AlB2N2P (space group Cm), uniaxial [001] strain of -1.5% by PBE+D3(BJ) -> volume 12 Å³/atom